Calculated properties

Crystal	Case	Method	Remark	Energy relative to the bulk rutile (P42/mnm) phase [meV per cation]
substrate-free TiO2 film (tetragonal rutile, P42/mnm) with (110) orientation and 8 layers of cations	bare	LDA on r2SCAN+rVV10 geometries	not checked against measurements; these methods wrongly put other TiO2 phases below rutile	123.6